Calculated properties

crystal  symmetry  system  theory  remark  result
Ga<sub>3</sub>InP<sub>4</sub>  Amm2, #38  Zn replacing In, 1 in 4  r2SCAN+rVV10  -  substitution energy E<sub>sub</sub> 0.48 eV
Al<sub>3</sub>CuNi<sub>4</sub>  P4/mmm, #123  -  DFT-HSE06  -  computed bandgap energy 0.00 eV
L10 RhV  -  -  BEEF-vdW  doubtful: it includes the strain energy of another functional's geometry  E<sub>f</sub> -0.34 eV atom⁻¹
Mn4Co3  R-3  neutral Co-on-Mn antisite (next to 8 Mn), 28-atom cell  DFT-r2SCAN  -  average outward relaxation of the first-neighbor shell around the defect -0.076 Å; maximum host-atom displacement 0.078 Å
SnSr<sub>3</sub>Ba<sub>3</sub>GeO<sub>2</sub>  R-3m, #166  -  DFT-PBEsol  -  shear modulus (VRH average) 33.39 GPa; VRH Young's modulus 80.45 GPa; stiffness matrix element C11 90.52 GPa; stiffness matrix element C12 22.84 GPa; stiffness matrix element C13 23.39 GPa; stiffness matrix element C33 88.37 GPa
ZrGa2-type Al<sub>2</sub>Ti  -  Sb replacing Al (site 1 of 3), 1 in 24  optPBE-vdW  doubtful: it includes the strain energy of another functional's geometry  substitution energy E<sub>sub</sub> 1.18 eV
SnNiSc(110) surface  F-43m, #216  4.3 Å film  DFT-r2SCAN  -  mean nearest-neighbour (NN) spacing 2.435 Å; z<sub>max</sub> − z<sub>min</sub> of the slab's atomic positions 2.175 Å; separation of the closest pair of atoms 2.362 Å
Ir<sub>2</sub>Y<sub>5</sub>(001) surface  C2/c, #15  7.1 Å film  DFT-HSE06  -  electronic DOS in a window of about ±0.2 eV centered on the Fermi energy 0.745 states/eV per atom
SnAg<sub>2</sub>SSe<sub>2</sub>(010) surface  Cmc2<sub>1</sub>, #36  3.6 Å film  DFT-r2SCAN  -  electron affinity 4.14 eV
SrBa<sub>3</sub>O<sub>4</sub>  Amm2, #38  -  DFT-HSE06  -  average nearest-neighbor distance around Sr (CN = 4) 2.448 Å
AlCaGeO<sub>4</sub>F  C2/c, #15  -  TASK  -  effective mass of electrons 0.52 m0
Na2Li2SrP2  R-3m  (11-20) surface, 8.8 Å film  SCAN+rVV10  -  computed bandgap energy 1.27 eV
Cr<sub>2</sub>ZrHf<sub>2</sub>N<sub>5</sub>  R-3m, #166  neutral Hf-on-Cr antisite, 40-atom cell  DFT-r2SCAN  -  electronic DOS in a window of about ±0.4 eV centered on the Fermi energy 0.292 states/eV per atom; spin polarization around the Fermi energy 3.49 %; net μ<sub>spin</sub> per cell 18.6 μ_B; max. atomic spin moment m<sub>s</sub> 2.580 μ_B
AlMg<sub>2</sub>NaSe<sub>4</sub>  I-42m, #121  -  SOGGA  doubtful  directionally averaged hole effective mass (harmonic mean) 1.572 m0
Ag3Cu2  R-3m  -  PET-OMat-S (machine-learned potential)  -  lowest zone-centre optic mode frequency (negative when imaginary) 46.44 cm⁻¹
Bi3SbS2Te4  Pm  -  rVV10  without LO-TO splitting  top zone-centre optical mode 216 cm⁻¹